Computed values

transition-state theory on r2SCAN+rVV10 run on α-cristobalite SiO2(101) with 4.9 Cl atoms per nm², etch step (*O)3SiCl + H2O(g) → (*O)3Si(OH) + HCl(g) (H2O replacing Cl), 1.63 nm² surface cell (remark: this method missed its lab check on barriers; a higher saddle may lie on the way) finished: base-10 logarithm of the forward rate per unoccupied site in s⁻¹, from the gas at 1 Torr, 25 °C = -7.2, base-10 logarithm of the forward rate per unoccupied site in s⁻¹, from the gas at 1 Torr, 250 °C = -3.2, base-10 logarithm of the forward rate per unoccupied site in s⁻¹, from the gas at 1 Torr, 600 °C = -1.0, log10 of the rate constant (s⁻¹) from the adsorbed state at 25 °C = -1.7, log10 of the rate constant (s⁻¹) from the adsorbed state at 250 °C = 3.8, log10 of the rate constant (s⁻¹) from the adsorbed state at 600 °C = 6.7
transition-state theory on rev-vdW-DF2//r2SCAN+rVV10 run on Si(111) covered by 1 ML H (one per top Si atom), etch step (*Si)SiCl3 + HCl(g) → *SiH + SiCl4(g) (HCl breaking the last Si-Si back bond; once the site has reacted with 2 HCl), 1.15 nm² surface cell (remark: r2SCAN+rVV10 missed its lab check on barriers; a higher saddle may lie on the way; other bonds change too) finished: base-10 logarithm of the forward rate per unoccupied site in s⁻¹, from the gas at 1 Torr, 25 °C = -20.7, base-10 logarithm of the forward rate per unoccupied site in s⁻¹, from the gas at 1 Torr, 250 °C = -10.5, base-10 logarithm of the forward rate per unoccupied site in s⁻¹, from the gas at 1 Torr, 600 °C = -4.9, log10 of the rate constant (s⁻¹) from the adsorbed state at 25 °C = -14.5, log10 of the rate constant (s⁻¹) from the adsorbed state at 250 °C = -3.3
transition-state theory on HSE06-D3(BJ)//r2SCAN+rVV10 with a ωB97M-V cluster correction run on Cl-covered Si0.5Ge0.5(100) surface (2×1, 1 Cl on each dimer atom), etch step (*Ge)(*Si)GeCl2 + Cl2(g) → (*Si)GeCl3 + *GeCl (Cl2 breaking the Ge-Ge back bond; once the site has reacted with 1 Cl2), at the Ge that starts bonded to Cl at 2.18, Cl at 2.27, Si at 2.44 and Ge at 2.52 Å, whose 2.52 Å bond breaks, 1.22 nm² cell (remark: r2SCAN+rVV10 missed its lab check on barriers; a lower path may exist; includes the strain of a crowded layer; one random arrangement of the alloy) finished: log10 of the forward rate per vacant site (s⁻¹) from the gas at a reactant partial pressure of 1 Torr and 25 °C = -10.6, log10 of the forward rate per vacant site (s⁻¹) from the gas at a reactant partial pressure of 1 Torr and 250 °C = -4.9, log10 of the forward rate per vacant site (s⁻¹) from the gas at a reactant partial pressure of 1 Torr and 600 °C = -1.8, log10 of the rate constant in s⁻¹ for reaction from the adsorbed state at 25 °C = -2.2
transition-state theory on RPBE//r2SCAN+rVV10 run on Cl-terminated Ge(001)-(2×1), reaction GeH4(g) + Cl* → H* + GeH3Cl(g) (exchange with a surface group; the two bonds swap partners) at a surface Ge atom, 2.56 nm² surface cell (remark: not checked against measurements) finished: log10 of the rate in s⁻¹ per unoccupied site for gas-phase reactant at 1 Torr crossing the barrier at 300 °C = -13.9, log10 of the rate in s⁻¹ per unoccupied site for gas-phase reactant at 1 Torr crossing the barrier at 400 °C = -11.4, log10 of the rate in s⁻¹ per unoccupied site for gas-phase reactant at 1 Torr crossing the barrier at 500 °C = -9.5
transition-state theory on ωB97M-V//r2SCAN+rVV10 run on InP(100)-(2×2), ending in P dimers with one H each, etch step *PH + HF(g) → F (on 2 In) + *PH-H (HF splitting its H-F bond), 1.39 nm² cell (remark: not checked against measurements) finished: base-10 logarithm of the forward rate per unoccupied site in s⁻¹, from the gas at 1 Torr, 25 °C = -3.3, base-10 logarithm of the forward rate per unoccupied site in s⁻¹, from the gas at 1 Torr, 250 °C = -0.7, base-10 logarithm of the forward rate per unoccupied site in s⁻¹, from the gas at 1 Torr, 600 °C = 0.8, log10 of the rate constant (s⁻¹) from the adsorbed state at 25 °C = 0.5, log10 of the rate constant (s⁻¹) from the adsorbed state at 250 °C = 5.2, log10 of the rate constant (s⁻¹) from the adsorbed state at 600 °C = 7.7
transition-state theory on rev-vdW-DF2//r2SCAN+rVV10 run on 6-fold site of α-AlF3(01-12), ligand transfer F* + Al(CH3)3 → CH3* + AlF(CH3)2, which hands CH3 to a top Al atom (originally bonded to 6 F), 1.92 nm² surface cell (remark: r2SCAN+rVV10 missed its lab check on barriers; a higher saddle may lie on the way; a lower path may exist; much of the barrier may be the way back from a partly reacted state; the products lie above the transition state; the saddle may be that of another motion) finished: base-10 logarithm of the forward rate per unoccupied site in s⁻¹, from the gas at 1 Torr, 250 °C = -0.5, base-10 logarithm of the forward rate per unoccupied site in s⁻¹, from the gas at 1 Torr, 350 °C = -0.4, log10 of the rate constant (s⁻¹) from the adsorbed state at 150 °C = -3.8, log10 of the rate constant (s⁻¹) from the adsorbed state at 250 °C = -0.4, log10 of the rate constant (s⁻¹) from the adsorbed state at 350 °C = 1.9
transition-state theory on ωB97M-V//r2SCAN+rVV10 with a CCSD(T) cluster correction run on (0001) surface of β-Si3N4 covered by 6.0 NH2 and 6.0 NH per nm², reaction N-AlMe(OiPr)* + NH3 → N-Al(NH2)(OiPr)* + CH4 (co-reactant's ligand exchange; following N-H* + AlMe2(OiPr) → N-AlMe(OiPr)* + CH4; the grafted Al is bonded to one N and two NH2 of the surface), 1.50 nm² surface cell (remark: r2SCAN+rVV10 missed its lab check on barriers; a lower path may exist) finished: log10 of the rate in s⁻¹ per unoccupied site for gas-phase reactant at 1 Torr crossing the barrier at 100 °C = -10.3, log10 of the rate in s⁻¹ per unoccupied site for gas-phase reactant at 1 Torr crossing the barrier at 200 °C = -7.4, log10 of the rate in s⁻¹ per unoccupied site for gas-phase reactant at 1 Torr crossing the barrier at 300 °C = -5.5, log10 of the rate in s⁻¹ per unoccupied site for gas-phase reactant at 1 Torr crossing the barrier at 400 °C = -4.2, log10 of the rate constant in s⁻¹ from the adsorbed state at 100 °C = -4.5, log10 of the rate constant in s⁻¹ from the adsorbed state at 200 °C = -0.9
transition-state theory on RPBE//r2SCAN+rVV10 run on clean m-HfO2(001), etch step *HfCl + HCl(g) → *HfCl-Cl + H (on 1 O) (HCl splitting its H-Cl bond; once the site has reacted with 1 HCl), 1.06 nm² surface cell (remark: not checked against measurements; the surface is metastable, as it has a lower form) finished: base-10 logarithm of the forward rate per unoccupied site in s⁻¹, from the gas at 1 Torr, 25 °C = -5.5, base-10 logarithm of the forward rate per unoccupied site in s⁻¹, from the gas at 1 Torr, 250 °C = -2.1, base-10 logarithm of the forward rate per unoccupied site in s⁻¹, from the gas at 1 Torr, 600 °C = -0.3
transition-state theory on RPBE//r2SCAN+rVV10 run on fluorinated alpha-Al2O3(0001), 15.3 F/nm², ligand transfer F* + Zn(CH3)2 → CH3* + ZnF(CH3), which hands CH3 to a top Al atom (originally bonded to 3 O and 3 F), 1.37 nm² surface cell (remark: r2SCAN+rVV10 missed its lab check on barriers; a surface atom is also pulled from its site; the products lie above the transition state) finished: base-10 logarithm of the forward rate per unoccupied site in s⁻¹, from the gas at 1 Torr, 150 °C = -22.8, base-10 logarithm of the forward rate per unoccupied site in s⁻¹, from the gas at 1 Torr, 250 °C = -18.0, base-10 logarithm of the forward rate per unoccupied site in s⁻¹, from the gas at 1 Torr, 350 °C = -14.8
transition-state theory on HSE06-D3(BJ)//r2SCAN+rVV10 with a ωB97M-V cluster correction run on Si(001)-(2×1):H surface, apart from the reacting sites, reaction SiH2Cl2(g) → SiH2Cl* + Cl* (dissociative adsorption; SiH2Cl goes to the As atom and Cl to the Si atom) at the two atoms of one dimer (bare Si and bare As), 2.36 nm² surface cell (remark: r2SCAN+rVV10 missed its lab check on barriers; a barrierless path may exist; a lower path may exist) finished: log10 of the rate in s⁻¹ per unoccupied site for gas-phase reactant at 1 Torr crossing the barrier at 400 °C = -1.7, log10 of the rate in s⁻¹ per unoccupied site for gas-phase reactant at 1 Torr crossing the barrier at 600 °C = -0.9, log10 of the rate in s⁻¹ per unoccupied site for gas-phase reactant at 1 Torr crossing the barrier at 800 °C = -0.4, log10 of the rate in s⁻¹ per unoccupied site for gas-phase reactant at 1 Torr crossing the barrier at 1000 °C = -0.1, log10 of the rate constant in s⁻¹ from the adsorbed state at 400 °C = 6.4, log10 of the rate constant in s⁻¹ from the adsorbed state at 600 °C = 7.7
transition-state theory on RPBE//r2SCAN+rVV10 run on clean Si0.75Ge0.25(001)-2×1, reaction SiH4(g) → SiH3* + H* (dissociative adsorption) at the two atoms of one dimer (bare Si and bare Si), 2.41 nm² cell (remark: r2SCAN+rVV10 missed its lab check on barriers; one random arrangement of the alloy) finished: log10 of the rate in s⁻¹ per unoccupied site for gas-phase reactant at 1 Torr crossing the barrier at 400 °C = -0.1, log10 of the rate in s⁻¹ per unoccupied site for gas-phase reactant at 1 Torr crossing the barrier at 600 °C = 0.6, log10 of the rate in s⁻¹ per unoccupied site for gas-phase reactant at 1 Torr crossing the barrier at 800 °C = 1.1, log10 of the rate in s⁻¹ per unoccupied site for gas-phase reactant at 1 Torr crossing the barrier at 1000 °C = 1.5
transition-state theory on rev-vdW-DF2//r2SCAN+rVV10 run on 4H-SiC(0001), with one H on each top Si atom, etch step (*C)2SiF2 + HF(g) → (*C)SiF3 + *CH (HF breaking the Si-C back bond; once the site has reacted with 1 HF), 0.98 nm² cell (remark: r2SCAN+rVV10 missed its lab check on barriers; on the hexagonally stacked one of this polytype's two terraces) finished: log10 of the forward rate per vacant site (s⁻¹) from the gas at a reactant partial pressure of 1 Torr and 25 °C = -28.1, log10 of the forward rate per vacant site (s⁻¹) from the gas at a reactant partial pressure of 1 Torr and 250 °C = -15.0, log10 of the forward rate per vacant site (s⁻¹) from the gas at a reactant partial pressure of 1 Torr and 600 °C = -8.0, log10 of the rate constant in s⁻¹ for reaction from the adsorbed state at 25 °C = -21.9, log10 of the rate constant in s⁻¹ for reaction from the adsorbed state at 250 °C = -7.8
transition-state theory on HSE06-D3(BJ)//r2SCAN+rVV10 run on bare In0.5Ga0.5P(110), reaction PH3(g) → PH2* + H* (dissociative adsorption; PH2 goes to the Ga atom and H to the P atom) at two bonded surface atoms (bare Ga and bare P), 1.36 nm² surface cell (remark: r2SCAN+rVV10 missed its lab check on barriers; one random arrangement of the alloy) finished: log10 of the rate in s⁻¹ per unoccupied site for gas-phase reactant at 1 Torr crossing the barrier at 400 °C = 0.1, log10 of the rate in s⁻¹ per unoccupied site for gas-phase reactant at 1 Torr crossing the barrier at 550 °C = 0.6, log10 of the rate in s⁻¹ per unoccupied site for gas-phase reactant at 1 Torr crossing the barrier at 700 °C = 1.0, log10 of the rate constant in s⁻¹ from the adsorbed state at 400 °C = 3.6, log10 of the rate constant in s⁻¹ from the adsorbed state at 550 °C = 5.2, log10 of the rate constant in s⁻¹ from the adsorbed state at 700 °C = 6.3
transition-state theory on RPBE//r2SCAN+rVV10 run on otherwise hydrogen-covered GaN(0001) surface, reaction GaCl(g) + NH2* → NH(GaHCl)* (insertion in a surface bond) at a surface Ga atom, H adatoms at 0.75 per surface atom, one of them on an adjacent Ga, 1.05 nm² cell (remark: not checked against measurements; the surface rearranged as it relaxed) finished: log10 of the rate in s⁻¹ per unoccupied site for gas-phase reactant at 1 Torr crossing the barrier at 700 °C = -6.1, log10 of the rate in s⁻¹ per unoccupied site for gas-phase reactant at 1 Torr crossing the barrier at 900 °C = -4.6, log10 of the rate in s⁻¹ per unoccupied site for gas-phase reactant at 1 Torr crossing the barrier at 1100 °C = -3.5, log10 of the rate constant in s⁻¹ from the adsorbed state at 700 °C = -0.9, log10 of the rate constant in s⁻¹ from the adsorbed state at 900 °C = 1.5, log10 of the rate constant in s⁻¹ from the adsorbed state at 1100 °C = 3.2